Simulation summary

* AsCdISr (space group R$\bar{3}$m), ε$_{biax}$ = -1% in the (0001) plane: rVV10 strain energy 1.382 meV atom⁻¹, mean in-plane stress σ$_{∥}$ (positive = tensile) -0.681 GPa
* AlB3N4 (space group P-4m2), +1.2% biaxial strain in the (001) plane: SG4 strain energy 3.946 meV atom⁻¹, mean in-plane stress σ$_{∥}$ (positive = tensile) 7.861 GPa
* BiO$_{3}$Sc (space group Cc), ε$_{biax}$ = +3% in the (100) plane: DFT-PBEsol strain energy 13.21 meV atom⁻¹, mean in-plane stress σ$_{∥}$ (positive = tensile) 4.985 GPa
* Cl$_{6}$LiRbSn (space group P312), biaxially strained by +1.6% in the (0001) plane, cell otherwise fixed: DFT-PBEsol strain energy 1.646 meV atom⁻¹, mean in-plane stress σ$_{∥}$ (positive = tensile) 0.535 GPa